Calculated properties

formula, system, theory, remark, result
"bond-breaking step MoOCl₄* → MoCl₄* + O* on oxygen-precovered molybdenum (321), 10.8 O nm⁻²", 1.11 nm² cell, r²SCAN+rVV10//rev-vdW-DF2, "the same calculation in rev-vdW-DF2 missed its lab check on clean surfaces' barriers; the layer rearranges into a higher form than its reference, and a lower one may exist; it may split as it lands; the barrier may be far too high, as the top wasn't joined to the reactant; no saddle, as the path falls straight to the products", energy barrier of the proposed pathway from the adsorbed reactant 0.57 eV
reaction Ru(CH3NC(CH3)NCH2)(Me-amd)(CO)2* → Ru(Me-amd)(CO)2* + CH3NC(CH3)NCH2* on Ru(0001), "Me-amd: N,N'-dimethylacetamidinate", rev-vdW-DF2, "this method missed its lab check; the barrier may be far too high, as the path may not begin at the reactant's lowest pose; no saddle, as the path falls straight to the products", energy barrier of the proposed pathway from the adsorbed reactant 0.32 eV
the reaction Rh(MeCp)(chd)* → Rh(chd)* + (MeCp)* on Rh(211), "chd: 1,3-cyclohexadiene", optB88-vdW//rev-vdW-DF2, "the same calculation in rev-vdW-DF2 missed its lab check; no saddle, as the path falls straight to the products", "energy barrier of the proposed pathway from the adsorbed reactant 0.12 eV; highest energy on the proposed pathway, relative to the vapor-phase reactant -2.95 eV"
elementary step TaH₂* → TaH* + H* on the N-terminated (101̄1) surface of ε-phase TaN, -, rev-vdW-DF2, "this method missed its lab check; no saddle, as the path falls straight to the products", energy barrier of the proposed pathway from the adsorbed reactant 0.43 eV
reaction Al(C2H5)2(Cp)* → Al(C2H5)(Cp)* + C2H5* on Al-terminated γ-TiAl(110), -, r²SCAN+rVV10//rev-vdW-DF2, the same calculation in rev-vdW-DF2 missed its lab check; no saddle was found on the path; the slab's lower magnetic state isn't used, "energy barrier of the proposed pathway from the adsorbed reactant 0.01 eV; highest energy on the proposed pathway, relative to the vapor-phase reactant -1.30 eV"
the reaction Al(CH3)ClF* → AlClF* + CH3* on Al-terminated RuAl(100), -, r²SCAN+rVV10//rev-vdW-DF2, "the same calculation in rev-vdW-DF2 missed its lab check; no saddle, as the path falls straight to the products", "energy barrier of the proposed pathway from the adsorbed reactant 1.49 eV; highest energy on the proposed pathway, relative to the vapor-phase reactant -1.05 eV"
reaction Ti(N(CH3)2)2(NH3)Cl2* → Ti(N(CH3)2)2(HCl)(NH2)Cl* on N/Ti-terminated TiN(100), -, rev-vdW-DF2, "this method missed its lab check; probably too high; no saddle, and the path may rise further", energy barrier of the proposed pathway from the adsorbed reactant 3.02 eV
dissociation of adsorbed SiClF₂ into adsorbed SiClF and F on the Co/Si-terminated CoSi(100) surface, -, r²SCAN+rVV10//rev-vdW-DF2, the same calculation in rev-vdW-DF2 missed its lab check; no saddle was found on the path; the slab's lower magnetic state isn't used, energy barrier of the proposed pathway from the adsorbed reactant 0.52 eV
CH₂OH* → CHOH* + H* on Ir(211), -, rev-vdW-DF2, "this method missed its lab check; no saddle, as the path falls straight to the products", energy barrier of the proposed pathway from the adsorbed reactant 0.19 eV
"Al(CH₃)₃(ads) → Al(CH₃)₂(ads) + CH₃(ads) on CoAl(110) (Al/Co termination, Al precoverage 14.3 nm⁻²)", 0.91 nm² cell, r²SCAN+rVV10//rev-vdW-DF2, "the same calculation in rev-vdW-DF2 missed its lab check on clean surfaces' barriers; an adsorbed state may be short-lived; it may split as it lands; no saddle, as the path falls straight to the products; the slab's lower magnetic state isn't used; DFT didn't follow the whole path; the top lies below the separated reactants or products", energy barrier of the proposed pathway from the adsorbed reactant -0.01 eV
the reaction Al(CH3CH(CH2)CH3)2(Cp)* → Al(CH3CH(CH2)CH3)2* + (Cp)* on Al/Ni-terminated NiAl(110), -, RPBE//rev-vdW-DF2, "no saddle, as the path falls straight to the products; the reactant is unbound in this method, so this means little; the top lies below the separated reactants or products", energy barrier of the proposed pathway from the adsorbed reactant -0.11 eV
reaction ScCp3* → ScCp2* + (Cp)* on Al/Sc-terminated Al3Sc(111), -, rev-vdW-DF2, "this method missed its lab check; no saddle, as the path falls straight to the products", "energy barrier of the proposed pathway from the adsorbed reactant 0.06 eV; highest energy on the proposed pathway, relative to the vapor-phase reactant -1.41 eV"
reaction Co(EtCp)* → Co* + (EtCp)* on Si-terminated CoSi2(111), -, optB88-vdW//rev-vdW-DF2, the same calculation in rev-vdW-DF2 missed its lab check; no saddle was found on the path, energy barrier of the proposed pathway from the adsorbed reactant 1.39 eV
the reaction Al(Cp)* → Al* + (Cp)* on Al-terminated θ-CuAl2(001), -, rev-vdW-DF2, this method missed its lab check; no saddle was found on the path, "energy barrier of the proposed pathway from the adsorbed reactant 0.61 eV; highest energy on the proposed pathway, relative to the vapor-phase reactant -0.68 eV"
*SiH₃OH → *SiH₂OH + *H on Mo₃Si(110) (Si-terminated), -, optB88-vdW//rev-vdW-DF2, the same calculation in rev-vdW-DF2 missed its lab check; no saddle was found on the path; the top lies below the separated reactants or products, "energy barrier of the proposed pathway from the adsorbed reactant 0.20 eV; highest energy on the proposed pathway, relative to the vapor-phase reactant -1.24 eV"
the reaction Ti(CH2)(CH3)Cp2* → Ti(CH3)Cp2* + CH2* on Al-terminated Al3Ti(110), -, RPBE//rev-vdW-DF2, no saddle was found on the path, energy barrier of the proposed pathway from the adsorbed reactant 0.18 eV
reaction AlH(N(CH3)2)2* → Al(N(CH3)2)2* + H* on Al-terminated Al3Ta(110), -, optB88-vdW//rev-vdW-DF2, the same calculation in rev-vdW-DF2 missed its lab check; no saddle was found on the path; the top lies below the separated reactants or products, "energy barrier of the proposed pathway from the adsorbed reactant 0.74 eV; highest energy on the proposed pathway, relative to the vapor-phase reactant -2.27 eV"